Simulation summary

Formula, Space group, System, Method, Remark, Result
AlB2-type hafnium diboride, -, -, AM05, -, density of states N(E) averaged over approximately EF ± 0.4 eV 0.095 states/eV per atom
Na4La2TcReN8, #5, -, HSE06, -, theoretical band gap Eg 2.46 eV
rock-salt scandium monoselenide, #225, "(110) surface plane, 21.0 Å film", r2SCAN, -, γ_surf 0.88 J m⁻²
Ti3TaNb3C7, #160, "N atom occupying a C lattice site (site 5 of 7), 14.3% N", rev-vdW-DF2, -, density of states N(E) averaged over approximately EF ± 0.4 eV 0.334 states/eV per atom
V6MoRu, P4/mmm, "Mn substituting for V (site 1 of 3), 1 in 24", r2SCAN, -, density of states N(E) averaged over approximately EF ± 0.4 eV 0.900 states/eV per atom
Pt2B, #194, "Ru atom occupying a Pt lattice site, 1 in 16", r2SCAN, -, density of states N(E) averaged over approximately EF ± 0.4 eV 0.484 states/eV per atom
RhGeO4, #65, "(010) surface plane, 12.6 Å film", PBEsol, -, theoretical band gap Eg 0.00 eV
TaCo, #194, "(10-10) surface plane, 12.9 Å film", r2SCAN, -, WF 4.46 eV
Cu4I3Cl, #215, -, PBEsol, -, theoretical band gap Eg 0.88 eV
SrBiAs, #63, "neutral As-on-Bi antisite, 30-atom cell", r2SCAN, "doubtful: the cells may differ in a second way, such as a distortion that only some of them made, so their differences needn't come from the stated change", largest displacement of a host atom 0.293 Å
Hf4NiSi, P4/mcc, "Cu substituting for Ni, 1 in 4", PBEsol, -, density of states N(E) averaged over approximately EF ± 0.4 eV 0.950 states/eV per atom
Mn2Fe5Co, P3m1, -, HISS, -, density of states N(E) averaged over approximately EF ± 0.2 eV 0.461 states/eV per atom
AgIn, #11, "(100) surface plane, 9.7 Å film", LDA, doubtful: it includes the strain energy of another functional's geometry, γ_surf 0.78 J m⁻²
Y2PTe, #194, "(11-20) surface plane, 6.1 Å film", r2SCAN, -, avg. NN distance rNN 2.803 Å; slab thickness d between the centres of the outermost atoms 4.628 Å; shortest interatomic distance d_min 2.700 Å
Hf5CuSb3, P63/mcm, "neutral Hf vacancy (7-fold site), 36-atom cell, from the pure elements", r2SCAN+D3(BJ)-ATM, doubtful: it includes the strain energy of another functional's geometry, E_f 1.77 eV
WCr3, #225, "(110) surface plane, 6.2 Å film", PBEsol+SOC, doubtful, γ_surf 3.53 J m⁻²